formula  space group  method  calculated smallest direct gap [eV]
Ca4PdO6  R-3c  HSE06@PBE  3.579